Relaxed structures from a DFT study of interstitial H near the interface of SiO2 on relaxed Si0.25Ge0.75(001)

They can include metastable forms and reference structures, such as a clean host or a free molecule. Learned potentials proposed many of the starting structures, and made any amorphous part.

A periodic cell (Ge70H5O72Si66, net moment 1 μB), relaxed in r2SCAN:
213
Lattice="11.2212 0 0 0 11.2212 0 0.0683 0.5976 30.4881" pbc="T T T"
O 10.588 5.589 0.115
O 11.192 0.332 0.36
Ge 6.768 1.225 0.444
Ge 1.679 7.455 0.507
O 5.156 9.519 0.464
Si 4.787 4.849 0.699
Si 6.637 6.479 0.676
Si 10.121 10.396 0.816
Si 1.046 1.457 0.87
Si 9.63 4.543 0.912
Si 5.773 8.512 1.631
Ge 5.657 2.94 1.896
Ge 2.898 5.831 1.876
Ge 8.368 0.211 2.012
Ge 0.088 8.663 1.981
Si 2.64 0.319 2.14
Ge 11.065 3.053 2.094
Ge 8.259 5.822 2.303
Ge 1.441 4.434 3.34
Ge 4.265 7.329 3.257
Ge 7.007 9.872 3.279
Ge 4.166 1.65 3.368
Ge 9.826 7.306 3.427
Ge 9.7 1.633 3.514
Ge 1.429 10.022 3.494
Ge 6.974 4.236 3.565
Ge 5.576 0.123 4.698
Si 2.812 3.056 4.781
Ge 5.528 5.793 4.772
Ge 11.222 5.812 4.776
Si 2.878 8.632 4.786
Si 8.423 8.652 4.808
Ge 11.144 0.17 4.85
Si 8.405 2.982 4.967
Ge 1.415 1.623 6.144
Ge 1.437 7.234 6.149
Ge 7.031 7.194 6.134
Ge 6.977 1.527 6.192
Si 4.145 4.417 6.188
Si 9.834 4.404 6.197
Si 4.213 10 6.161
Si 9.759 10.001 6.225
Ge 2.823 0.179 7.549
Ge 5.562 2.996 7.55
Ge 5.608 8.615 7.545
Ge 8.4 0.158 7.622
Ge 11.224 3.009 7.574
Ge 2.787 5.799 7.591
Ge 8.433 5.79 7.57
Ge 11.205 8.617 7.568
Ge 4.182 1.602 9.009
Ge 9.819 1.597 9
Ge 1.409 4.376 9.019
Ge 7.029 4.356 8.982
Ge 4.198 7.222 8.986
Ge 9.801 7.21 9.011
Ge 1.426 9.992 8.998
Ge 7.006 9.972 9.024
Si 2.82 3.009 10.402
Si 8.446 2.99 10.383
Ge 5.588 5.77 10.375
Ge 11.186 5.756 10.411
Si 2.829 8.606 10.395
Si 8.406 8.604 10.397
Ge 5.598 11.397 10.418
Ge 11.223 11.392 10.415
Si 9.787 9.972 11.738
Ge 1.444 1.62 11.798
Ge 7.062 1.613 11.787
Si 9.797 4.339 11.783
Si 4.194 4.379 11.764
Ge 1.429 7.169 11.758
Ge 7.007 7.192 11.769
Si 4.207 9.977 11.766
Ge 8.4 5.733 13.143
Ge 11.159 8.554 13.086
Ge 11.224 3.015 13.214
Ge 5.637 3.066 13.158
Ge 2.81 5.726 13.198
Ge 5.566 8.581 13.186
Ge 2.88 11.396 13.159
Ge 8.464 11.374 13.177
Ge 1.371 9.96 14.42
Ge 9.816 7.093 14.547
Ge 4.327 1.611 14.574
Ge 9.828 1.6 14.625
Ge 4.127 7.189 14.633
Ge 7.071 9.923 14.572
Ge 1.438 4.347 14.717
Ge 6.983 4.467 14.68
Si 8.493 8.53 15.927
Si 2.651 8.596 15.912
Si 2.873 2.876 16.038
Si 8.418 3.02 15.97
Ge 0.063 11.346 15.953
Ge 5.747 11.369 15.991
Ge 11.232 5.82 16.118
Ge 5.555 5.926 16.142
Ge 3.76 10.37 17.024
Si 2.027 0.861 17.109
Si 10.302 9.501 17.104
Si 7.222 1.544 17.325
Si 0.831 7.828 17.25
Si 4.271 4.288 17.373
Si 7.055 7.389 17.434
Ge 9.906 4.198 17.46
H 10.927 3.154 17.936
O 8.436 0.891 18.259
O 7.747 6.265 18.377
Si 5.556 2.652 18.527
O 3.314 5.065 18.503
O 6.498 8.536 18.486
H 3.963 10.016 18.495
O 9.877 9.91 18.647
O 1.848 0.807 18.769
O 4.367 1.589 18.937
O 1.036 7.686 18.898
Si 8.896 5.486 19.201
Si 9.011 11.075 19.361
O 0.907 5.19 19.639
Si 2.939 1.563 19.699
Si 2.401 4.605 19.761
O 9.959 6.59 19.756
O 2.307 3.023 19.871
O 6.218 3.14 19.924
Si 0.339 6.675 19.956
Si 6.672 9.157 19.976
O 7.702 10.398 20.039
O 9.987 0.6 20.439
O 8.178 4.794 20.485
O 5.228 9.673 20.53
Si 6.739 4.234 20.973
O 5.619 5.401 21.034
O 7.201 8.023 21.028
O 3.213 0.93 21.142
O 3.004 5.115 21.158
O 4.005 7.484 21.305
O 0.687 7.104 21.468
Si 4.26 5.941 21.706
Si 4.451 8.964 21.774
Si 10.575 11.433 21.909
O 10.065 9.916 22.129
O 3.157 9.8 22.244
O 0.965 11.414 22.15
O 6.917 3.472 22.373
Si 2.572 11.316 22.354
Si 6.987 7.984 22.638
O 9.927 1.213 22.993
O 5.575 8.751 22.953
Si 0.542 6.85 23.051
O 6.967 6.453 23.15
O 4.27 5.744 23.312
O 11.08 5.433 23.41
O 8.184 8.683 23.433
Si 9.721 9.122 23.483
O 10.785 7.949 23.689
O 3.088 0.684 23.769
O 1.978 6.937 23.77
Si 6.618 3.016 23.886
O 5.197 2.264 24.005
O 7.735 1.934 24.334
Si 9.352 1.92 24.324
O 9.826 3.44 24.321
Si 3.23 6.207 24.467
Si 7.24 5.882 24.648
Si 10.176 4.953 24.662
O 9.843 10.071 24.747
Si 4.119 1.372 24.813
O 6.654 4.375 24.786
O 8.839 5.841 24.855
O 2.787 4.907 25.307
O 3.943 7.271 25.436
O 9.903 1.216 25.676
O 6.559 6.917 25.698
O 3.258 2.361 25.754
O 4.863 11.524 25.785
O 11 5.039 26.046
Si 10.373 10.921 25.974
O 0.769 10.816 26.115
Si 3.245 3.828 26.41
Si 5.217 7.527 26.393
O 5.261 9.104 26.706
O 4.683 4.203 27.047
Si 4.673 10.563 27.085
O 9.713 10.311 27.32
O 3.077 10.547 27.417
Si 1.554 11.05 27.525
Si 10.763 5.067 27.639
O 2.235 3.823 27.651
O 5.033 6.721 27.788
O 1.342 1.385 27.872
O 9.256 5.587 27.96
Si 5.252 5.169 28.207
O 10.999 3.579 28.284
O 6.816 4.773 28.34
O 0.61 6.111 28.283
O 5.485 11.056 28.414
Si 1.232 2.87 28.463
Si 10.402 9.771 28.676
O 0.761 10.191 28.654
O 10.379 8.174 28.867
Si 8.078 5.471 29.062
Si 0.207 7.101 29.512
O 4.512 4.96 29.633
O 7.527 6.881 29.703
H 7.579 2.449 29.762
H 3.6 1.787 29.871
O 9.579 10.433 29.895
O 1.706 2.808 30.014
Si 5.268 11.447 29.998
O 3.752 0.854 30.057
O 8.661 4.535 30.266
H 2.755 9.078 30.481

A periodic cell (Ge70H5O72Si66, charge +1), relaxed in r2SCAN:
213
Lattice="11.2212 0 0 0 11.2212 0 0.0683 0.5976 30.4881" pbc="T T T"
O 10.593 5.551 0.077
Ge 6.387 1.375 0.238
O 11.164 0.333 0.343
Ge 1.698 7.41 0.436
O 5.454 9.374 0.445
O 3.505 11.048 0.43
Si 4.799 4.848 0.693
Si 6.689 6.401 0.691
Si 0.995 1.508 0.798
Si 10.194 10.332 0.824
H 7.72 0.679 0.895
Si 9.632 4.505 0.863
Si 5.897 8.388 1.684
Si 2.751 0.367 1.822
Ge 2.919 5.83 1.849
Ge 5.65 2.993 1.96
Ge 0.17 8.606 1.959
Ge 11.078 3.071 2.078
Ge 8.596 0.045 2.289
Ge 8.322 5.777 2.294
Ge 4.173 1.6 3.318
Ge 1.474 4.432 3.323
Ge 4.311 7.283 3.264
Ge 1.599 10.027 3.325
Ge 9.876 7.279 3.41
Ge 7.001 9.802 3.352
Ge 9.808 1.686 3.589
Ge 7.054 4.224 3.589
Ge 5.588 0.118 4.709
Si 2.836 3.018 4.744
Si 2.936 8.629 4.749
Ge 0.078 0.124 4.784
Ge 0.045 5.8 4.777
Ge 5.578 5.761 4.78
Si 8.498 8.615 4.83
Si 8.447 2.976 5.02
Ge 1.462 1.619 6.149
Ge 1.485 7.237 6.125
Ge 7.067 7.176 6.146
Ge 7.01 1.505 6.202
Si 4.184 4.375 6.163
Si 9.879 4.411 6.219
Si 4.239 9.983 6.164
Si 9.859 9.989 6.184
Ge 5.642 8.604 7.545
Ge 2.859 0.167 7.558
Ge 0.038 2.998 7.579
Ge 5.593 2.978 7.554
Ge 2.829 5.781 7.561
Ge 8.468 5.784 7.59
Ge 0.039 8.603 7.566
Ge 8.47 11.356 7.592
Ge 4.214 1.594 9.018
Ge 9.849 1.587 8.999
Ge 7.053 4.347 8.987
Ge 1.448 4.374 9.01
Ge 4.228 7.204 8.976
Ge 9.839 7.212 9.014
Ge 1.457 9.986 9.005
Ge 7.057 9.962 9.006
Si 2.847 3.006 10.403
Si 8.47 2.979 10.382
Ge 11.218 5.749 10.407
Ge 5.612 5.763 10.379
Si 2.859 8.592 10.39
Si 8.438 8.599 10.399
Ge 0.027 11.385 10.42
Ge 5.642 11.387 10.408
Si 9.808 9.972 11.745
Ge 1.464 1.622 11.8
Ge 7.085 1.609 11.791
Si 9.818 4.337 11.778
Si 4.214 4.377 11.769
Ge 1.452 7.166 11.758
Ge 7.031 7.19 11.77
Si 4.237 9.97 11.755
Ge 8.42 5.73 13.144
Ge 11.178 8.549 13.088
Ge 11.237 3.016 13.217
Ge 5.656 3.062 13.16
Ge 2.822 5.723 13.202
Ge 5.585 8.579 13.186
Ge 2.904 11.393 13.15
Ge 8.483 11.374 13.185
Ge 1.386 9.964 14.415
Ge 4.337 1.614 14.574
Ge 9.837 1.61 14.635
Ge 9.831 7.093 14.552
Ge 4.134 7.194 14.63
Ge 7.082 9.927 14.575
Ge 1.442 4.35 14.726
Ge 6.994 4.468 14.682
Si 8.501 8.53 15.926
Si 2.658 8.601 15.912
Ge 0.075 11.35 15.947
Si 2.876 2.876 16.037
Si 8.423 3.028 15.985
Ge 5.752 11.372 15.99
Ge 11.235 5.822 16.136
Ge 5.553 5.924 16.135
Ge 3.767 10.375 17.022
Si 2.033 0.861 17.114
Si 10.301 9.516 17.106
Si 7.205 1.558 17.331
Si 0.83 7.843 17.253
Si 4.252 4.304 17.377
Si 7.046 7.39 17.419
Ge 9.897 4.212 17.49
H 10.917 3.166 17.964
O 8.41 0.904 18.271
O 7.724 6.271 18.376
O 6.473 8.55 18.446
Si 5.538 2.675 18.534
O 3.278 5.089 18.488
H 3.97 10.022 18.491
O 9.88 9.943 18.643
O 1.852 0.799 18.772
O 1.022 7.721 18.902
O 4.353 1.62 18.972
Si 8.872 5.516 19.224
Si 8.99 11.085 19.369
O 0.873 5.236 19.647
Si 2.912 1.594 19.708
Si 2.36 4.63 19.747
O 2.247 3.046 19.821
O 9.931 6.636 19.752
O 6.231 3.185 19.905
Si 6.635 9.159 19.943
Si 0.311 6.724 19.964
O 7.686 10.379 20.027
O 9.943 0.617 20.462
O 8.148 4.85 20.522
O 5.191 9.691 20.484
Si 6.698 4.284 20.975
O 5.565 5.44 21.01
O 7.129 8.003 20.986
O 3.164 1.005 21.175
O 2.968 5.11 21.153
O 3.931 7.51 21.238
O 0.642 7.175 21.474
Si 4.203 5.98 21.679
Si 4.392 8.985 21.715
Si 10.531 11.462 21.934
O 3.105 9.828 22.183
O 10.016 9.952 22.169
O 0.921 11.444 22.162
O 6.818 3.519 22.38
Si 2.527 11.34 22.354
Si 6.91 7.975 22.594
O 5.504 8.755 22.902
O 9.888 1.235 23.029
O 6.883 6.457 23.141
Si 0.474 6.909 23.055
O 4.213 5.838 23.291
O 10.981 5.49 23.356
O 8.114 8.663 23.376
Si 9.629 9.141 23.498
O 10.73 8.004 23.727
O 3.052 0.645 23.795
O 1.902 6.979 23.791
Si 6.534 3.055 23.892
O 5.144 2.251 24.036
O 7.671 1.994 24.32
Si 9.282 1.955 24.337
O 9.802 3.461 24.346
Si 3.189 6.29 24.461
Si 10.109 4.997 24.624
Si 7.155 5.916 24.647
Si 4.049 1.379 24.838
O 6.55 4.414 24.797
O 8.754 5.851 24.847
O 9.614 10.066 24.79
O 2.797 4.983 25.313
O 3.894 7.371 25.431
O 9.741 1.23 25.715
O 3.165 2.41 25.706
O 6.496 6.979 25.695
O 4.741 11.563 25.896
O 10.974 5.131 25.98
Si 10.162 10.922 26
O 0.556 10.805 26.107
Si 3.213 3.863 26.384
Si 5.157 7.577 26.415
O 5.187 9.144 26.84
O 4.654 4.171 27.054
Si 4.46 10.564 27.147
O 2.855 10.423 27.311
O 9.534 10.317 27.373
Si 1.386 11.041 27.477
O 2.186 3.864 27.61
Si 10.741 5.093 27.565
O 1.319 1.39 27.818
O 4.974 6.707 27.776
O 9.242 5.607 27.927
O 10.948 3.586 28.169
Si 5.234 5.159 28.183
O 0.583 6.133 28.231
O 6.807 4.785 28.292
Si 1.183 2.886 28.382
O 4.965 11.143 28.602
Si 10.272 9.769 28.697
O 0.611 10.243 28.663
O 10.315 8.172 28.891
Si 8.075 5.453 29.025
H 7.125 2.529 29.478
Si 0.174 7.092 29.471
O 4.549 4.936 29.64
O 7.543 6.852 29.705
O 1.593 2.859 29.944
O 9.497 10.41 29.97
O 8.654 4.49 30.224
Si 5.009 11.327 30.218
H 2.765 9.036 30.399

A periodic cell (Ge70H5O72Si66, net moment 1 μB), relaxed in r2SCAN:
213
Lattice="11.2212 0 0 0 11.2212 0 0.0683 0.5976 30.4881" pbc="T T T"
O 10.605 5.516 0.099
O 11.16 0.323 0.344
Ge 1.683 7.425 0.494
O 5.451 9.347 0.476
O 3.482 10.987 0.452
Si 4.812 4.873 0.736
Si 6.712 6.415 0.745
Si 0.991 1.489 0.816
Si 10.094 10.406 0.85
Si 9.636 4.479 0.892
Si 5.932 8.409 1.732
Si 2.751 0.342 1.835
Ge 5.701 2.933 1.89
Ge 2.927 5.845 1.903
Ge 0.115 8.654 1.973
Ge 11.073 3.038 2.116
Ge 8.453 0.232 2.166
Ge 8.343 5.761 2.328
Ge 4.208 1.59 3.296
Ge 1.482 4.412 3.336
Ge 4.341 7.288 3.298
Ge 7.084 9.848 3.343
Ge 1.594 10.017 3.348
Ge 9.89 7.276 3.435
Ge 9.818 1.605 3.609
Ge 7.061 4.173 3.57
Ge 5.611 0.096 4.7
Si 2.868 3 4.742
Ge 0.113 0.127 4.822
Ge 5.608 5.735 4.781
Ge 0.06 5.786 4.79
Si 2.949 8.625 4.767
Si 8.511 8.616 4.842
Si 8.477 2.946 5.011
Ge 1.502 7.223 6.136
Ge 7.094 7.161 6.149
Ge 7.024 1.492 6.199
Ge 1.505 1.605 6.169
Si 4.207 4.361 6.167
Si 9.889 4.393 6.223
Si 4.26 9.981 6.173
Si 9.883 9.979 6.197
Ge 5.661 8.588 7.545
Ge 2.893 0.159 7.58
Ge 0.061 2.985 7.58
Ge 5.615 2.963 7.56
Ge 2.849 5.766 7.566
Ge 8.487 5.769 7.598
Ge 0.057 8.591 7.578
Ge 8.484 11.346 7.595
Ge 4.242 1.584 9.035
Ge 9.867 1.576 9.001
Ge 7.072 4.334 8.994
Ge 1.464 4.362 9.016
Ge 4.246 7.193 8.981
Ge 9.856 7.198 9.023
Ge 7.075 9.948 9.009
Ge 1.479 9.975 9.013
Si 2.866 2.995 10.411
Si 8.49 2.967 10.39
Ge 11.236 5.737 10.415
Ge 5.629 5.751 10.385
Si 2.878 8.581 10.398
Si 8.455 8.588 10.406
Ge 0.044 11.374 10.425
Ge 5.665 11.373 10.419
Ge 1.48 1.61 11.806
Ge 7.107 1.597 11.8
Si 9.836 4.326 11.787
Si 4.23 4.368 11.777
Ge 1.468 7.155 11.765
Ge 7.046 7.179 11.776
Si 4.256 9.959 11.764
Si 9.825 9.961 11.751
Ge 11.195 8.539 13.095
Ge 0.032 3.004 13.225
Ge 5.672 3.049 13.165
Ge 2.837 5.712 13.21
Ge 8.436 5.72 13.152
Ge 5.601 8.568 13.194
Ge 2.919 11.381 13.157
Ge 8.502 11.363 13.195
Ge 1.401 9.955 14.425
Ge 4.351 1.603 14.581
Ge 9.853 1.599 14.645
Ge 9.846 7.085 14.56
Ge 4.146 7.186 14.636
Ge 7.098 9.916 14.583
Ge 1.455 4.34 14.734
Ge 7.008 4.457 14.687
Si 8.516 8.522 15.937
Si 2.671 8.592 15.923
Si 2.889 2.864 16.045
Si 8.434 3.016 15.992
Ge 0.09 11.341 15.96
Ge 5.766 11.36 15.999
Ge 11.249 5.814 16.145
Ge 5.564 5.914 16.138
Ge 3.78 10.366 17.033
Si 2.048 0.851 17.128
Si 10.314 9.509 17.118
Si 7.215 1.548 17.34
Si 0.843 7.835 17.264
Si 4.26 4.297 17.38
Si 7.052 7.384 17.42
Ge 9.902 4.206 17.496
H 10.918 3.161 17.983
O 8.416 0.9 18.292
O 7.721 6.265 18.384
O 6.477 8.546 18.447
Si 5.549 2.672 18.538
O 3.279 5.081 18.489
H 3.981 10.015 18.503
O 9.894 9.94 18.657
O 1.869 0.789 18.788
O 1.036 7.713 18.915
O 4.368 1.619 18.992
Si 8.875 5.512 19.225
Si 9 11.077 19.384
O 0.872 5.226 19.648
Si 2.924 1.59 19.723
Si 2.361 4.624 19.747
O 9.934 6.636 19.745
O 2.254 3.041 19.83
O 6.253 3.187 19.903
Si 6.64 9.149 19.945
Si 0.313 6.715 19.967
O 7.697 10.365 20.039
O 9.948 0.609 20.482
O 8.155 4.858 20.532
O 5.2 9.684 20.492
Si 6.704 4.287 20.977
O 5.56 5.433 21.005
O 7.13 7.984 20.979
O 3.176 1.009 21.194
O 2.963 5.114 21.152
O 3.933 7.508 21.257
O 0.629 7.158 21.482
Si 4.203 5.973 21.685
Si 4.404 8.982 21.729
Si 10.543 11.457 21.954
O 3.126 9.836 22.205
O 10.037 9.944 22.186
O 0.935 11.443 22.172
O 6.823 3.519 22.379
Si 2.541 11.346 22.377
Si 6.921 7.954 22.589
O 5.522 8.744 22.907
O 9.904 1.228 23.052
O 6.892 6.434 23.128
Si 0.477 6.896 23.066
O 4.212 5.811 23.294
O 10.996 5.475 23.381
O 8.13 8.638 23.36
Si 9.638 9.129 23.51
O 10.739 7.993 23.742
O 3.053 0.657 23.817
O 1.916 6.98 23.775
Si 6.538 3.053 23.89
O 5.151 2.245 24.023
O 7.678 1.995 24.312
Si 9.288 1.945 24.36
O 9.826 3.444 24.382
Si 3.192 6.288 24.462
Si 7.161 5.906 24.643
Si 10.121 4.985 24.652
O 6.551 4.408 24.799
O 8.76 5.835 24.842
O 9.594 10.051 24.801
Si 4.056 1.398 24.857
O 2.775 5.005 25.332
O 3.91 7.379 25.402
O 9.712 1.206 25.738
O 3.188 2.452 25.708
O 6.508 6.987 25.668
O 4.75 11.6 25.922
O 10.971 5.141 26.011
Si 10.146 10.898 26.019
O 0.54 10.802 26.098
Si 3.213 3.895 26.411
Si 5.173 7.601 26.384
O 5.206 9.173 26.763
O 4.642 4.246 27.075
Si 4.454 10.56 27.143
O 2.843 10.411 27.251
O 9.537 10.274 27.385
Si 1.383 11.034 27.465
O 2.183 3.86 27.629
Si 10.742 5.093 27.602
O 1.325 1.386 27.8
O 4.991 6.771 27.759
O 9.242 5.608 27.957
O 10.949 3.576 28.18
Si 5.226 5.231 28.212
O 6.795 4.846 28.315
O 0.592 6.125 28.262
Si 1.183 2.872 28.397
O 4.925 11.052 28.623
Si 10.284 9.756 28.725
O 0.62 10.236 28.654
O 10.334 8.16 28.926
Si 8.074 5.473 29.063
H 5.529 2.803 29.333
Si 0.189 7.079 29.516
O 4.507 5.094 29.656
O 7.562 6.875 29.75
H 7.719 1.934 29.924
O 1.594 2.834 29.954
O 9.494 10.407 29.971
O 8.643 4.492 30.248
Si 5.005 11.3 30.242
Ge 6.294 2.055 30.437
H 2.752 9.033 30.427

A periodic cell (Ge70H5O72Si66, charge +1), relaxed in HSE06:
213
Lattice="11.2212 0 0 0 11.2212 0 0.0683 0.5976 30.4881" pbc="T T T"
O 10.577 5.566 0.092
Ge 6.4 1.358 0.25
O 11.153 0.326 0.364
Ge 1.696 7.4 0.443
O 5.444 9.358 0.449
O 3.518 11.049 0.443
Si 4.802 4.85 0.71
Si 6.69 6.395 0.714
Si 0.99 1.5 0.792
Si 10.195 10.318 0.834
H 7.745 0.659 0.883
Si 9.628 4.511 0.875
Si 5.89 8.382 1.691
Si 2.749 0.369 1.821
Ge 2.918 5.828 1.863
Ge 5.654 2.986 1.966
Ge 0.174 8.598 1.968
Ge 11.084 3.073 2.076
Ge 8.323 5.777 2.314
Ge 8.593 11.259 2.298
Ge 4.167 1.603 3.322
Ge 1.474 4.43 3.332
Ge 4.307 7.285 3.271
Ge 1.599 10.029 3.328
Ge 9.877 7.284 3.422
Ge 6.992 9.796 3.359
Ge 9.809 1.692 3.589
Ge 7.049 4.219 3.597
Ge 5.582 0.117 4.709
Ge 0.075 0.128 4.781
Si 2.835 3.019 4.752
Ge 0.043 5.799 4.782
Ge 5.575 5.762 4.781
Si 2.935 8.634 4.753
Si 8.495 8.617 4.836
Si 8.446 2.974 5.025
Ge 1.486 7.238 6.127
Ge 7.067 7.174 6.149
Ge 7.008 1.501 6.204
Ge 1.462 1.616 6.152
Si 4.183 4.376 6.166
Si 9.878 4.409 6.221
Si 4.238 9.984 6.168
Si 9.859 9.992 6.184
Ge 5.643 8.605 7.545
Ge 2.859 0.168 7.56
Ge 0.038 2.997 7.579
Ge 5.593 2.979 7.554
Ge 2.83 5.782 7.563
Ge 8.469 5.783 7.591
Ge 0.037 8.605 7.565
Ge 8.47 11.356 7.593
Ge 4.214 1.595 9.019
Ge 9.849 1.589 8.999
Ge 7.054 4.347 8.988
Ge 1.448 4.374 9.01
Ge 4.228 7.206 8.976
Ge 9.838 7.214 9.015
Ge 1.457 9.986 9.006
Ge 7.058 9.962 9.007
Si 2.848 3.007 10.404
Si 8.471 2.981 10.382
Ge 5.613 5.765 10.378
Ge 11.219 5.75 10.405
Si 2.86 8.594 10.39
Si 8.438 8.6 10.4
Ge 0.029 11.387 10.42
Ge 5.643 11.388 10.407
Si 9.808 9.973 11.741
Ge 1.465 1.623 11.801
Ge 7.087 1.611 11.789
Si 9.819 4.339 11.774
Si 4.215 4.379 11.766
Ge 1.454 7.168 11.756
Ge 7.03 7.192 11.771
Si 4.238 9.971 11.752
Ge 8.421 5.731 13.141
Ge 11.179 8.552 13.084
Ge 2.908 11.393 13.149
Ge 11.237 3.021 13.213
Ge 5.657 3.064 13.154
Ge 2.825 5.725 13.2
Ge 5.582 8.582 13.186
Ge 8.485 11.376 13.18
Ge 1.389 9.965 14.412
Ge 9.831 7.098 14.548
Ge 4.339 1.616 14.569
Ge 9.836 1.613 14.63
Ge 4.131 7.199 14.633
Ge 7.084 9.93 14.571
Ge 1.442 4.356 14.721
Ge 6.996 4.468 14.678
Si 8.502 8.535 15.921
Si 2.652 8.605 15.915
Ge 0.079 11.356 15.934
Si 2.878 2.88 16.024
Si 8.424 3.028 15.982
Ge 5.753 11.377 15.985
Ge 11.232 5.827 16.129
Ge 5.558 5.924 16.129
Ge 3.765 10.384 17.015
Si 2.037 0.872 17.101
Si 10.302 9.526 17.094
Si 7.203 1.564 17.332
Si 0.82 7.848 17.252
Si 4.252 4.302 17.363
Si 7.054 7.388 17.413
Ge 9.906 4.208 17.481
H 10.927 3.16 17.951
O 8.395 0.917 18.286
O 7.747 6.27 18.354
O 6.479 8.538 18.444
Si 5.527 2.676 18.523
O 3.28 5.083 18.473
H 3.969 10.031 18.485
O 9.879 9.966 18.624
O 1.846 0.821 18.755
O 4.343 1.619 18.947
O 1 7.719 18.899
Si 8.874 5.503 19.215
Si 8.988 11.09 19.367
O 0.882 5.236 19.634
Si 2.91 1.601 19.695
Si 2.369 4.635 19.736
O 2.26 3.055 19.825
O 9.93 6.61 19.765
O 6.196 3.188 19.902
Si 6.637 9.155 19.936
Si 0.308 6.713 19.963
O 7.692 10.369 20.018
O 9.938 0.613 20.467
O 8.135 4.828 20.494
O 5.194 9.691 20.467
Si 6.689 4.273 20.968
O 5.569 5.436 21.031
O 7.124 8.007 20.986
O 2.976 5.129 21.134
O 3.167 1.009 21.157
O 3.95 7.519 21.249
O 0.64 7.156 21.475
Si 4.206 5.987 21.682
Si 4.402 9 21.708
Si 10.541 11.472 21.935
O 3.115 9.843 22.172
O 10.04 9.965 22.188
O 0.93 11.461 22.153
Si 2.535 11.352 22.343
O 6.828 3.503 22.366
Si 6.909 7.995 22.592
O 5.514 8.79 22.895
O 9.902 1.245 23.03
O 6.87 6.484 23.149
Si 0.469 6.902 23.055
O 4.191 5.839 23.291
O 10.977 5.487 23.363
O 8.119 8.68 23.359
Si 9.634 9.143 23.5
O 10.722 7.996 23.717
O 3.061 0.656 23.782
O 1.889 6.978 23.802
Si 6.544 3.051 23.88
O 5.173 2.22 24.027
O 7.696 2.017 24.322
Si 9.303 1.956 24.343
O 9.849 3.449 24.376
Si 3.179 6.295 24.466
Si 10.108 4.996 24.631
Si 7.142 5.915 24.641
Si 4.06 1.377 24.83
O 6.529 4.416 24.772
O 8.738 5.824 24.834
O 9.609 10.04 24.809
O 2.799 4.994 25.329
O 3.896 7.373 25.429
O 9.743 1.21 25.713
O 3.193 2.428 25.687
O 6.492 6.97 25.7
O 4.727 11.558 25.9
O 10.957 5.166 25.99
Si 10.159 10.905 26.008
O 0.551 10.78 26.113
Si 3.219 3.867 26.387
Si 5.156 7.577 26.414
O 5.184 9.143 26.839
O 4.647 4.179 27.075
Si 4.455 10.559 27.15
O 2.852 10.416 27.32
O 9.531 10.317 27.385
Si 1.382 11.03 27.476
O 2.183 3.846 27.602
Si 10.73 5.092 27.572
O 1.312 1.381 27.796
O 4.975 6.712 27.776
O 9.233 5.599 27.948
O 10.943 3.576 28.144
Si 5.229 5.17 28.199
O 6.798 4.787 28.318
O 0.575 6.115 28.253
Si 1.172 2.872 28.364
O 4.961 11.134 28.607
Si 10.274 9.766 28.703
O 0.609 10.246 28.669
O 10.325 8.171 28.884
Si 8.068 5.451 29.046
H 7.14 2.51 29.488
Si 0.167 7.087 29.479
O 4.544 4.962 29.654
O 7.538 6.847 29.727
O 1.57 2.838 29.927
O 9.502 10.396 29.98
O 8.65 4.49 30.242
Si 5.012 11.313 30.223
H 2.763 9.025 30.4
